HfMoSi4 [P4/mmm] | PET-MAD-S 1.6 (machine-learned potential) | compression modulus: 153 GPa
Mn3FeB2C2 [Pm] | r2SCAN | compression modulus: 175 GPa
ZrMgK$_{2}$Se$_{4}$ [P2/m] | r2SCAN | compression modulus: 43 GPa
Ir$_{5}$VNb$_{4}$ [P4/mmm] | PET-MAD-S 1.6 (machine-learned potential) | compression modulus: 239 GPa
Al$_{2}$GaP$_{3}$ [Cc] | GFN1-xTB (tight binding) | compression modulus: 66 GPa
Al$_{2}$AgCuSTe$_{3}$ [P1] | r2SCAN | compression modulus: 57 GPa
LiAgCuTaTe4 [P222] | r2SCAN | compression modulus: 17 GPa
Zn$_{6}$S$_{2}$Te$_{3}$Se [P1] | PET-MAD-S 1.6 (machine-learned potential) | compression modulus: 56 GPa
TeP$_{2}$O$_{6}$F$_{2}$ [P-3] | SevenNet-l3i5+D3(BJ) (machine-learned potential) | compression modulus: 23 GPa
Ca2AgGa5 [Cmcm] | PBEsol | compression modulus: 59 GPa
chalcopyrite CdSnP2 [I-42d] | PBEsol | compression modulus: 65 GPa
AuPd$_{2}$Sc$_{3}$Mg$_{3}$ [P-62m] | PET-OMat-S (machine-learned potential) | compression modulus: 78 GPa
YPd2Sn [P63/mmc] | PBEsol | compression modulus: 120 GPa
VTi$_{3}$C$_{2}$N$_{2}$ [Cm] | MACE-MPA-0 (machine-learned potential) | compression modulus: 278 GPa
GaRhLa [P-62m] | PBEsol | compression modulus: 93 GPa
WMo4Al [P-1] | SevenNet-l3i5 (machine-learned potential) | compression modulus: 233 GPa